Computed values

When the reaction O-H* + SiI4 → O-SiI3* + HI (first ligand exchange) on α-cristobalite SiO2(101) with 4.9 single silanols per nm² (1.63 nm² cell) is calculated with transition-state theory on HSE06-D3(BJ)//r²SCAN+rVV10 (remark: r2SCAN+rVV10 missed its lab check on barriers), the log10 of the reaction rate per free site (s⁻¹) from the gas phase at 1 Torr and 100 °C is -4.6, the log10 of the reaction rate per free site (s⁻¹) from the gas phase at 1 Torr and 200 °C is -3.8, the log10 of the reaction rate per free site (s⁻¹) from the gas phase at 1 Torr and 300 °C is -3.2, the log10 of the reaction rate per free site (s⁻¹) from the gas phase at 1 Torr and 400 °C is -2.8, the lg(k/s⁻¹) for passage over the barrier from the adsorbed state at 100 °C is -2.9 and the lg(k/s⁻¹) for passage over the barrier from the adsorbed state at 200 °C is 0.2.